Calculated properties

Q: What does r²SCAN give for Rb2Mg2Si2O7 [No. 162]?
A: The shear modulus μ is 77 GPa and the tensile modulus is 190 GPa.

Q: What does r²SCAN+U give for inverse spinel nickel(II) aluminate [No. 74]?
A: The shear modulus μ is 82 GPa and the tensile modulus is 218 GPa.